First-principles data

| crystal | space group | functional | net magnetic moment [μB/atom] |
|---|---|---|---|
| Li$_{2}$PtSb | F$\bar{4}$3m | r2SCAN | 0.0 |
| NaYTiO4 | Pnma | r2SCAN | 0.0 |